Simulation summary

triclinic Al₅As₄GaSb₂ (space group P1), germanium substitutional on aluminum (site 3 of 5), on 1 of 10 sublattice sites by GGA-PBEsol => length of lattice vector a 4.154 Å, cell length b 7.181 Å, c 10.92 Å, average distance from the impurity site to the 4 nearest atoms 2.558 Å, relative change in volume per atom 0.956 %
tetragonal barium aluminum tantalate (space group P4/mmm), germanium substitutional on aluminum, on 1 of 4 sublattice sites by GGA-PBEsol => length of lattice vector a 4.020 Å, c 7.933 Å, average distance from the impurity site to the 6 nearest atoms 1.963 Å, relative change in volume per atom -0.084 %
protactinium dicarbide, thin film exposing the (001) face, thickness t ≈ 9 Å by GGA-PBEsol => length of lattice vector a 3.573 Å, ⟨dNN⟩ 1.676 Å, vertical height h between the lowest and highest atoms 7.369 Å
trigonal Hg₂Mg₂S₃Se (space group P3m1), aluminum substitutional on mercury (site 1 of 2), x_Al = 12.5% by GGA-PBE => length of lattice vector a 4.184 Å, c 13.58 Å, average distance from the impurity site to the 4 nearest atoms 2.315 Å, relative change in volume per atom -0.755 %
trigonal GaInPSb (space group P3m1), lead substitutional on indium, on 1 of 9 sublattice sites by GGA-PBEsol => length of lattice vector a 4.226 Å, c 7.053 Å, average distance from the impurity site to the 4 nearest atoms 2.773 Å, relative change in volume per atom 1.075 %
defect chalcopyrite Hg₂Se₄Sn (space group I-4), lithium substitutional on mercury (site 2 of 2), x_Li = 10% by GGA-PBE => length of lattice vector a 5.911 Å, c 11.86 Å, average distance from the impurity site to the 4 nearest atoms 2.619 Å, relative change in volume per atom -1.560 %
monoclinic silicon carbide (space group C2), tin substitutional on carbon (site 2 of 3), on 1 of 15 sublattice sites by GGA-PBE => length of lattice vector a 4.420 Å, cell length b 14.13 Å, c 3.094 Å, average distance from the impurity site to the 4 nearest atoms 2.438 Å, relative change in volume per atom 6.607 %
rhombohedral GeSi (space group R-3m), phosphorus substitutional on germanium, -1% biaxial strain in the (0001) plane (cubic {111}), 1 in 14 substituted by GGA-PBEsol => length of lattice vector a 3.893 Å, c 19.27 Å, average distance from the impurity site to the 4 nearest atoms 2.360 Å, relative change in volume per atom -0.196 %
beta-gallium oxide (space group C2/m), tin substitutional on gallium (4-fold site), x_Sn = 8.33% by r²SCAN => length of lattice vector a 12.38 Å, cell length b 3.076 Å, c 5.936 Å, average distance from the impurity site to the 4 nearest atoms 2.008 Å, relative change in volume per atom 3.468 %
trigonal cadmium zinc oxide (CdZnO₂) (space group P3m1), silver substitutional on cadmium (site 2 of 2), on 1 of 8 sublattice sites by GGA-PBEsol => length of lattice vector a 3.350 Å, c 11.33 Å, average distance from the impurity site to the 4 nearest atoms 2.175 Å, relative change in volume per atom -0.450 %
orthorhombic Ge₃Si₇ (space group Imm2) by GGA-PBE => length of lattice vector a 3.923 Å, cell length b 19.60 Å, c 5.546 Å, density 3.228 g/cm³, ⟨dNN⟩ 2.380 Å, mean interatomic distance between germanium and its 4 nearest neighbouring atoms 2.421 Å
trigonal Ge₁₅Si (space group P3m1), bismuth substitutional on germanium (site 2 of 15), x_Bi = 2.22% by GGA-PBEsol => length of lattice vector a 4.030 Å, c 26.36 Å, average distance from the impurity site to the 4 nearest atoms 2.712 Å, relative change in volume per atom 1.911 %
trigonal intermetallic CoAl₂ (space group P-3m1) by GGA-PBEsol => length of lattice vector a 2.755 Å, c 6.068 Å, density 4.699 g/cm³, ⟨dNN⟩ 2.431 Å, min. internuclear distance 2.431 Å
Pb2ZrTiO6 (space group Pm) by r²SCAN => length of lattice vector a 4.030 Å, cell length b 7.975 Å, c 4.299 Å
D019 MgCd3 (space group P63/mmc), Pb substituting for Cd, 1 in 18 by GGA-PBE => length of lattice vector a 6.309 Å, c 5.227 Å, average distance from the impurity site to the 12 nearest atoms 3.234 Å, relative change in volume per atom 2.671 %
Cd4GeSiO8 (space group P3m1), F substituting for O (site 3 of 4), 6.25% F by GGA-PBEsol => length of lattice vector a 6.446 Å, c 5.367 Å, ⟨dNN⟩ at the dopant site 1.667 Å, relative change in volume per atom 2.483 %
cubic tantalum (space group Im-3m), substitutional zirconium, x_Zr = 3.12% by GGA-PBEsol => length of lattice vector a 3.289 Å, average distance from the impurity site to the 8 nearest atoms 2.891 Å, relative change in volume per atom 0.576 %
trigonal AsGa₄N₃ (space group P3m1), silicon substitutional on arsenic, on 1 of 4 sublattice sites by DFT-LDA => length of lattice vector a 3.291 Å, c 11.30 Å, average distance from the impurity site to the 4 nearest atoms 2.291 Å, relative change in volume per atom -1.093 %
trigonal magnesium manganese zinc oxide (Mg₃MnZn₂O₆) (space group P3m1) by GGA-PBEsol (remark: not the ground state) => length of lattice vector a 3.280 Å, c 15.53 Å
orthorhombic indium sodium oxide (In₃Na₅O₄) (space group Pmm2), lead substitutional on indium (3-fold site), x_Pb = 11.1% by GGA-PBE => length of lattice vector a 3.653 Å, cell length b 7.512 Å, c 8.312 Å, average distance from the impurity site to the 2 nearest atoms 2.518 Å, relative change in volume per atom 1.392 %
tetragonal intermetallic Ca₄InBi (space group P4mm), hafnium substitutional on calcium (next to 1 Bi, 8 Ca and 4 In), on 1 of 16 sublattice sites by GGA-PBE => length of lattice vector a 4.798 Å, c 8.562 Å, average distance from the impurity site to the 13 nearest atoms 3.686 Å, relative change in volume per atom -3.892 %
orthorhombic magnesium zinc oxide (Mg₇ZnO₈) (space group Cmmm), chlorine substitutional on oxygen (site 2 of 4), on 1 of 16 sublattice sites by DFT-LDA => length of lattice vector a 6.060 Å, cell length b 12.08 Å, c 4.233 Å, average distance from the impurity site to the 6 nearest atoms 2.343 Å, relative change in volume per atom 6.830 %
RuO2 (space group P42/mnm) by GGA-PBE => length of lattice vector a 4.526 Å, c 3.120 Å, density 6.915 g/cm³, ⟨dNN⟩ 1.956 Å, min. internuclear distance 1.956 Å [observed: a = 4.5, c = 3.107 Å, density 6970 kg/m³ (tetragonal, 298 K)]
hexagonal tantalum tungsten molybdenum nitride (Ta₂WMoN₄) (space group P-6m2), niobium substitutional on tungsten, on 1 of 4 sublattice sites by GGA-PBE => length of lattice vector a 2.894 Å, c 11.67 Å, average distance from the impurity site to the 6 nearest atoms 2.183 Å, relative change in volume per atom 0.300 %
orthorhombic ruthenium silicide (Ru₂Si) (space group Pnma) by GGA-PBEsol => length of lattice vector a 5.237 Å, cell length b 3.994 Å, c 7.381 Å, density 9.904 g/cm³, ⟨dNN⟩ 2.438 Å, min. internuclear distance 2.436 Å [observed: density 9.749 g/cm³ (X-ray)]
monoclinic Bi₃SbTe₆ (space group Pm) by PBE+D3(BJ) => length of lattice vector a 7.547 Å, cell length b 4.345 Å, c 10.52 Å, density 7.491 g/cm³, ⟨dNN⟩ 3.061 Å, lattice parameter β (conventional cell) 103.4 °
PbSnSe2 (space group R-3m) by DFT-LDA => length of lattice vector a 4.223 Å, c 20.71 Å
In2GaNSb2 (space group I-4m2) by GGA-PBEsol => length of lattice vector a 4.076 Å, c 18.23 Å, density 6.106 g/cm³, ⟨dNN⟩ 2.432 Å, min. internuclear distance 2.269 Å
monoclinic GeSiTi₂ (space group P2₁/m), zirconium substitutional on titanium (site 1 of 4), on 1 of 16 sublattice sites by GGA-PBEsol => length of lattice vector a 5.046 Å, cell length b 3.643 Å, c 13.49 Å, average distance from the impurity site to the 7 nearest atoms 2.683 Å, relative change in volume per atom 1.285 %
4H-ZnS (space group P63mc) by r²SCAN => length of lattice vector a 3.808 Å, c 12.46 Å [observed: a = 3.82, c = 12.48 Å (4H)]
rhombohedral strontium lanthanum ruthenium oxide (Sr₂LaRuO₆) (space group R-3), calcium substitutional on lanthanum, on 1 of 4 sublattice sites by GGA-PBEsol (remark: not the ground state) => length of lattice vector a 5.946 Å, c 13.94 Å, average distance from the impurity site to the 6 nearest atoms 2.281 Å, relative change in volume per atom -1.946 %
hexagonal tantalum lead sulfide (TaPbS₂) (space group P6₃/mmc) by r²SCAN => length of lattice vector a 3.366 Å, c 17.91 Å [observed: a = 3.32 Å (hexagonal)]